## Sr2MgRhO6 (I4/m), neutral O vacancy (4-fold site), 30-atom cell, from the pure elements
SevenNet-0 (machine-learned potential) results
remark: not the ground state
E_f: 0.48 eV

## Zr2PdNi2, film, in (100) orientation,, about 10 Å thick (on the ordered crystal's own axes), with Fe for the outermost Ni
r2SCAN results
remark: doubtful
workfunction: 3.61 eV

## (100)-oriented FrRb4H5 surface (Immm), 8.5 Å film
HSE06 results
calculated E_gap: 2.95 eV

## Sn2Ge3 (I41), neutral Sn-on-Ge antisite (next to 3 Ge and 1 Sn), 30-atom cell
LDA results
electronic density of states near the Fermi level (within about 0.4 eV): 0.059 states/eV per atom

## RuAgF6 (P-31c)
LDA results
remark: doubtful: it includes the strain energy of another functional's geometry
formation enthalpy: -1.80 eV per atom

## ordered K0.5Na0.5NbO3 (Pm), N dopant on an O site (site 1 of 6), 1 in 24
PBEsol results
substitutional energy: 5.18 eV

## TiNi8 (I4/mmm)
PBEsol results
net magnetic moment μ: 0.21 μB/atom

## Y3RuO7 (C222_1), Zr dopant on an Y site (6-fold site), 1 in 12
BEEF-vdW results
remark: not the ground state; doubtful: it includes the strain energy of another functional's geometry
substitutional energy: 0.20 eV

## (10-10)-oriented ScAu5 surface (P-62m), 8.6 Å film
HSE06 results
workfunction: 4.64 eV

## Y2CoZn (Fm-3m), Cu dopant on a Co site, 1 in 8
LDA results
electronic density of states near the Fermi level (within about 0.4 eV): 0.755 states/eV per atom

## (111)-oriented Ca6Mg2O surface (Fm-3m), 17.5 Å film
HISS results
electronic density of states near the Fermi level (within about 0.2 eV): 0.628 states/eV per atom

## ScNbO4 (C2/m)
HSE06 results
unit-cell edge length a: 12.85 Å
unit-cell parameter b: 3.889 Å
lattice constant c: 6.832 Å
density: 4.107 g/cm3
mean nearest-neighbour distance: 1.922 Å
β angle of the conventional unit cell: 107.0 deg

## Sr2MnTe2F2 (P-4m2), Cu dopant on a Mn site, 1 in 4
r2SCAN results
unit-cell edge length a: 4.227 Å
lattice constant c: 9.502 Å
average bond length at the dopant site (4 nearest neighbors): 2.632 Å
ΔV_atom/V_atom: -1.379 %

## Y2Co2Ga (C2/c)
r2SCAN+rVV10 results
average volume per atom: 18.1 A^3/atom

## Mo3Se3I (R-3), neutral antisite Se on the I sublattice, 28-atom cell, from the pure elements
LDA results
remark: doubtful: it includes the strain energy of another functional's geometry
E_f: 0.62 eV

## ordered Hf0.5Zr0.5SeTe (P3m1), neutral Hf vacancy (next to 6 Te), 48-atom cell, from the pure elements
rVV10 results
remark: doubtful: the cell, or its vacuum, may be too small for this result
E_f: 3.90 eV